Simulation summary

Compound	Symmetry	Case	Functional	Largest lasting moment of a d shell in the paramagnet [μB]	Largest instantaneous moment of a d shell [μB]	Mass enhancement of the quasiparticles
VTaCSe$_2$	No. 156	ε$_{biax}$ = +0.75% in the (11-20) plane	PBEsol+DMFT	0.068	1.786	1.126
IrRh$_3$In$_4$	No. 229	-	PBEsol+DMFT	0.077	1.130	1.100